When lithium technetium fluoride (LiTcF6) (No. 225) is calculated with r2SCAN, the frequency of the lowest Γ-point optical mode (negative values denote imaginary frequencies) is -29.90 cm-1.